Computed values

Boltzmann equation in r2SCAN predicts that CoSb3 skutterudite (temperature: 300) has a mean width of the phonons, as a share of their frequency, at 300 K by the Boltzmann equation in r2SCAN of 0.40 % and a share of the lattice thermal conductivity that is tunnelling between modes at 300 K by the Boltzmann equation in r2SCAN of 2.00 %.